Simulation summary

low-density amorphous structure of InGaZnO₄ at 5.53 grams per cubic centimetre, O atom (neighbours Ga at 1.89 Å (which has 5 O), Zn at 1.93 Å (4 O), Zn at 1.95 Å (4 O), Zn at 2.20 Å (5 O)), quenched sample no. 3, free of defects, convolved with a 1 eV broadening function, energies calibrated on the observed peak of ZnO by r2SCAN with a full core hole (remark: not checked against measurements; a learned potential made the glass) => peak cross-section of the O K-edge absorption (1st of 4 peaks) 1.62 Mb, peak cross-section of the O K-edge absorption (2nd of 4 peaks) 0.64 Mb, peak cross-section of the O K-edge absorption (3rd of 4 peaks) 0.57 Mb, peak cross-section of the O K-edge absorption (4th of 4 peaks) 0.43 Mb